Computed values

We ran ωB97M-V/SMD//B3LYP-D4 with 12 explicit outer waters on [Pt(C3H2O4)2]2- (solvent: water) (square planar, singlet, ligand bound by 4 carboxyl O; ligand, in any protonation state: malonate) and found that its total intrinsic atomic orbital charge on the outer waters is -0.56 e.
We ran ωB97M-V/SMD//B3LYP-D4 with 12 explicit outer waters on aqueous-phase [Sb(C2H3O2)2(OH)(H2O)] (seesaw, singlet, ligand bound by 2 carboxyl O; ligand, in any protonation state: acetate) and found that its total intrinsic atomic orbital charge on the outer waters is -0.06 e.
When aqueous-phase [FeCl2(OH)(H2O)2]− (trigonal bipyramidal, quintet) is calculated with ωB97M-V/SMD//B3LYP-D4 with 12 explicit outer waters, the total intrinsic atomic orbital charge on the outer waters is -0.20 e.
When the aqueous species Cu(C3H4N2)2(OH)(H2O)2⁺ (square pyramidal, doublet, ligand bound by 2 ring N, protonated at ring N ×2; ligand, in any protonation state: pyrazole) is calculated with ωB97M-V/SMD//B3LYP-D4 with 12 explicit outer waters, the total intrinsic atomic orbital charge on the outer waters is 0.12 e.
When [Cr(C3H4N2)2(H2O)4]³⁺(aq) (octahedral, quartet, ligand bound by 2 ring N, protonated at ring N ×2; ligand, in any protonation state: pyrazole) is calculated with ωB97M-V/SMD//B3LYP-D4 with 12 explicit outer waters, the total intrinsic atomic orbital charge on the outer waters is 0.82 e.
We ran ωB97M-V/SMD//B3LYP-D4 with 12 explicit outer waters on aqueous-phase [ScF3(OH)(H2O)2]− (geometry: octahedral, multiplicity: 1) and found that its total intrinsic atomic orbital charge on the outer waters is -0.12 e.
When aqueous-phase [Cd(CH2N5)(OH)(H2O)4] (octahedral, singlet, ligand bound by 1 ring N; ligand, in any protonation state: 5-aminotetrazolate) is calculated with ωB97M-V/SMD//B3LYP-D4 with 12 explicit outer waters, the total intrinsic atomic orbital charge on the outer waters is -0.05 e.
We ran ωB97M-V/SMD//B3LYP-D4 with 12 explicit outer waters on [VF5(OH)]2- (solvent: water) (octahedral, one unpaired electron) and found that its total intrinsic atomic orbital charge on the outer waters is -0.35 e.
When aqueous-phase [Ta(C6H6NO6)(OH)2(H2O)] (pentagonal bipyramidal, singlet, ligand bound by 1 amine N and 3 carboxyl O; ligand, in any protonation state: nitrilotriacetate) is calculated with ωB97M-V/SMD//B3LYP-D4 with 12 explicit outer waters, the total intrinsic atomic orbital charge on the outer waters is 0.08 e.
We ran ωB97M-V/SMD//B3LYP-D4 with 12 explicit outer waters on the aqueous species Rh(C2H4NO2)(H2O)4²⁺ (octahedral, singlet, ligand bound by 1 amine N and 1 carboxyl O; ligand, in any protonation state: glycinate) (remark: a structure keeps a stray imaginary mode) and found that its total intrinsic atomic orbital charge on the outer waters is 0.61 e.
We ran ωB97M-V/SMD//B3LYP-D4 with 12 explicit outer waters on the aqueous species Ca(C6H5O2)(H2O)5⁺ (pentagonal bipyramidal, singlet, ligand bound by 1 phenolic O and 1 phenolic OH, protonated at coordinated phenolic O; ligand, in any protonation state: catecholate) and found that its total intrinsic atomic orbital charge on the outer waters is 0.29 e.